DFT results

rev-vdW-DF2 run on splitting of chemisorbed SiBr2CH3 into adsorbed SiBrCH3 and a bromine adatom on Si-terminated Mo5Si3(110) (remark: the saddle is mainly another motion than the bond's breaking) finished: Si–Br distance in the transition state, breaking bond = 2.44 Å, rigid-slab imaginary frequency at the first-order saddle point, given as a positive number = 10 1/cm, total net Bader charge of the adsorbed species in the TS geometry = -0.31 e, ZPE difference between transition state and initial state = -0.01 eV
rev-vdW-DF2 run on Ni solute at the Mo(110)∥BLG coincidence-lattice interface, solute coverage of one atom per 1.12 nm², surface unit cells matched 16:22, relative rotation 6.2°, -0.1% and -2.6% strain on graphene (remark: not checked against measurements; an idealized interface, with no sites tried inside the graphene) finished: segregation energy at the most stable site, relative to a substitutional site in bulk Mo (negative = favorable segregation) = -0.88 eV
ωB97M-V/SMD//B3LYP-D4 run on aqueous cleavage of the Si-N bond of SiCl(OH)2-NHSiH3 (a cluster model of nitride with leftover Cl) by H3PO4 with H3O⁺, 1 M pre-complexed etchant, +3 explicit H2O, associative route (remark: this method missed its lab check) finished: relative Gibbs energy of the pre-reactive complex (25 °C, separated reactants as zero) = 27.9 kJ/mol, ΔG‡(TS1) vs. separated reactants (Si–O formation, 25 °C) = 32.8 kJ/mol, ΔG of the adduct intermediate with respect to the separate reactants at 25 °C = 5.6 kJ/mol, Gibbs energy at 25 °C of the second transition state, where the silicon–nitrogen bond breaks, referenced to infinitely separated reactants = 28.2 kJ/mol, Gibbs free energy of the product complex relative to the separated reactants at 25 °C = -33.7 kJ/mol
r2SCAN+rVV10 run on greenockite (cadmium sulphide), Au at the Cd position (Au_Cd) finished: QTAIM charge of the Au atom with the defect in the -1 charge state = 0.11 e
HSE06 on r2SCAN geometries run on SrTiO3 in the cubic Pm-3m structure with 2.08% of the O atoms replaced by Cl (1.0×10²¹ cm⁻³), periodically repeated neutral dopants, lattice constants fixed at the undoped r2SCAN values, no SOC (remark: not checked against measurements; forms that distort the whole host were lower) finished: doping-induced shift of the lowest sublevel of the split valence band edge = -0.082 eV, Bloch spectral weight of the lowest level of the split VBM = 62 %, shift caused by doping in the second lowest of the levels split from the top of the valence band = 0.002 eV, weight of the second-lowest split VBM level in the spectral function = 33 %
HSE06 on r2SCAN+rVV10 geometries run on layered hexagonal (held flat) AlN with Be on 16.7% of the cation sites and Zr on 16.7% of the cation sites, stress-free, one quasi-random Al32Be8Zr8N48 cell (remark: this method missed its lab check) finished: calculated electronic band gap (counting any defect levels) = 1.6 eV
HSE06 on r2SCAN geometries run on amorphous In-Ga oxide (In:Ga = 1:2), O atom (bonded to 2 In and 2 Ga; 3.64 Å from the defect) at interstitial H (charge +1; as a hydroxyl; nearest metals Ga at 2.3 Å, Ga at 2.4 Å, In at 2.5 Å, Ga at 3.0 Å and In at 3.0 Å) (remark: such values missed their lab check; a learned potential made the glass) finished: oxygen-17 quadrupolar coupling C_Q = -2.07 MHz
r²SCAN run on 4H-silicon carbide, As–C complex (As_Si–C_i), polytype 4H, defect charge -1, local symmetry C1 finished: bond length r(C–C) in the defect center = 1.454 Å, net spin magnetic moment = 0 μ_B
HSE run on InGaZnO4 with an amorphous structure, O vacancy holding one H (charge 0; as H on metal; the missing O was bonded to 1 In, 1 Ga and 2 Zn; nearest metals Ga at 2.0 Å, Zn at 2.2 Å, In at 2.3 Å, Zn at 2.4 Å and In at 3.5 Å) (remark: not checked against measurements; a learned potential made the glass; it may ionize in a larger cell) finished: relative energy referenced to the average of the two adjacent charge states (if positive, not stable at any Fermi level) = 0.92 eV
harmonic transition-state theory on rev-vdW-DF2 run on SiCl2(CH3)2* → SiCl2CH3* + CH3* on Ni(111) (remark: this method missed its lab check on barriers; only an estimate, as no saddle converged; further bonds break past the saddle) finished: log10 k_f(200 °C) in s⁻¹ = 7.3, log10 k_f(300 °C) in s⁻¹ = 8.0, log10 k_f(400 °C) in s⁻¹ = 8.5, log10 of the reverse rate coefficient in s⁻¹ per surface site at 300 °C, for unit coverages of the reacting species = 2.4, log10 of the reaction probability per gas-surface collision at 300 °C = -3.7
r²SCAN run on in-plane diffusion of Sn in the Σ3 (112)/[1-10] symmetric tilt GB of BCC Mo (remark: this method missed its lab check) finished: energy penalty for substitutional occupancy by Sn relative to its most stable state there = 0.00 eV, energy of the Sn–vacancy complex on Mo sites above the most stable Sn configuration there = 2.12 eV
HSE06 ΔSCF on r2SCAN geometries run on monoclinic hafnia, Mg–Y complex (Mg_Hf–Y_Hf), charge -1, atom: Mg with 7 O at 2.03 to 2.29 Å, part of the defect (remark: such values missed their lab check, which had only other elements; the frozen core may make Mg's shifts 10 to 20% too large) finished: Mg 2p core-level binding energy shift relative to substitutional Mg on the Hf site in charge state -2 = 0.51 eV